First-principles data

rMGGAC run on cubic Ag3SO4F (P-43m, #215), pressure: 4 GPa finished: calculated band gap Eg = 1.34 eV